DFT (r2SCAN) run on K2CaTa2O7 in I4/mmm finished: energy separation between the two highest valence bands = 0.00 eV
DFT (r2SCAN) run on ullmannite-type BiIrTe finished: energy separation between the two highest valence bands = 0.40 eV